{"formula": "In on P's site near the interface of pseudomorphic In0.5Ga0.5As on InP(001)", "case": "8.1 Å into the InP from interface 1, at a site bonded to 4 In", "xc": "hybrid DFT (HSE06)", "remark": "one site in one model; this method missed its lab check", "isotropic HFCC (115In) of the atom with the largest spin population, charge state +1 [MHz]": -185.5}
{"formula": "interstitial Ga near the interface of amorphous SiO2 on amorphous InGaZnO4 (model 2)", "case": "0.5 Å into the amorphous InGaZnO4 from interface 2, bonded to 5 O at charge +3, bonded to 1 In + 3 O at charge +1", "xc": "hybrid DFT (HSE06)", "remark": "one site in one model; the defect moves or rebonds away from this site; this method missed its lab check", "isotropic HFCC (115In) of the atom with the largest spin population, charge state +2 [MHz]": 9890.6}